DFT results

Crystal  System  Functional  Remark  Result
surface reaction CHOH_ads → COH_ads + H_ads on Ti₅Si₃(0001), Si/Ti termination  -  r²SCAN+rVV10//rev-vdW-DF2  not checked against measurements; run without spin, with rev-vdW-DF2's change with spin added; the program warned about an electronic state  reaction energy at infinite separation of the adsorbed species -0.84 eV
cyclo[CH(SiI)CHCHCHCH]* → C5H5* + SiI* on the Si-terminated PtSi(011) surface (b < a < c)  -  rev-vdW-DF2  not checked against measurements  reaction energy at infinite separation of the adsorbed species 0.33 eV
SiH₃CH₃* dissociation into CH₃* and SiH₃* on the Co/Si-terminated CoSi(100) surface  -  RPBE//rev-vdW-DF2  not checked against measurements  reaction energy at infinite separation of the adsorbed species 0.13 eV
methylated amorphous SiO₂ with 2.8 Si-CH₃/nm² and 1.4 OH/nm² (model of SiOCH)  reaction OH* + PhSH → SPh* + H2O (PhSH = benzenethiol), cell footprint 1.45 nm²  ωB97M-V//r²SCAN+rVV10  not checked against measurements; one patch of a glass that a learned potential made; the slab may have a lower form  adsorbed-product state energy with respect to the isolated reactants 0.12 eV; ΔEr for non-interacting reactants going to non-interacting products 0.46 eV; ΔE_rxn (separated reactants → separated products, surface annealed) 0.22 eV; ΔE_des (gaseous product) 0.34 eV
*AlI₄ → *AlI₃ + *I on theta-CuAl₂(001) (Al-terminated)  -  rev-vdW-DF2  this method puts whole depositions too far uphill; an adsorbate has partly split  reaction energy at infinite separation of the adsorbed species -0.03 eV
the reaction H2* → 2 H* on Mo(110) precovered with 2.3 (Cp) per nm²  1.75 nm² cell  rev-vdW-DF2  not checked against measurements; an adsorbed state may be short-lived  reaction energy at infinite separation of the adsorbed species -0.94 eV
bare tetragonal W2N(001), of the β-Mo2N type  etch step Cl2(g) → Cl (on 1 W) + Cl (on 2 W) (Cl2 breaking its Cl-Cl bond), simulation cell with a 1.46 nm² cross-section parallel to the surface  r²SCAN+rVV10  not checked against measurements; the surface is metastable, as it has a lower form  energy change from the separated reactants to the product -6.34 eV
reaction TiF4* + SiI3* → TiF3* + SiFI3* on Si-terminated C49-TiSi2(021) (axes a < c < b)  -  RPBE//rev-vdW-DF2  this method puts whole depositions too far uphill; the surface itself rearranges; an adsorbate has partly split  reaction energy at infinite separation of the adsorbed species 0.13 eV
amorphous Si₃N₄ with surface densities of 4.3 NH₂ and 4.3 NH per nm²  reaction Ru(PhEt)(Et-chd) → Ru(PhEt)* + Et-chd (Ru(PhEt)(Et-chd) = (1-ethyl-1,4-cyclohexadiene)(ethylbenzene)ruthenium) at a full inhibitor layer of acetic acid (bound by AcOH + NH2* → C2H3O2* + NH3; 4.3 per nm²), less one molecule per cell,, cell footprint 1.16 nm²  optB88-vdW//r²SCAN+rVV10  not checked against measurements; its edge-sharing tetrahedra may be unusually reactive; one patch of a glass that a learned potential made; the separated products may be too high; the slab has a lower form  ΔEr for non-interacting reactants going to non-interacting products 1.76 eV
bare Si(100), with buckled dimers (p(2×2))  etch step (*Si)2(*SiCl)SiCl → the surface without it + SiCl2(g) (SiCl2 leaving, with its neighbour's Cl; once the site has reacted with 1 Cl2), 1.18 nm² cell  HSE06-D3(BJ)//r²SCAN+rVV10  not checked against measurements; for the first to leave a perfect terrace; it's only for a move to another site  ΔE_rxn (to adsorbed products) 2.94 eV
clean (0001) facet of Ru  reaction HfCl4 → HfCl3* + Cl* at a full inhibitor layer of pyridine (bound by pyridine → pyridine*; 2.5 per nm²), less one molecule per cell,, cell footprint 1.57 nm²  rev-vdW-DF2//r²SCAN+rVV10  not checked against measurements; the inhibitors move aside, over an unknown barrier  adsorbed-product state energy with respect to the isolated reactants -2.69 eV
dissociation step *CCC → *C2 + *C on the Si-terminated (110) facet of Mo₅Si₃  -  optB88-vdW//rev-vdW-DF2  not checked against measurements  reaction energy at infinite separation of the adsorbed species 1.33 eV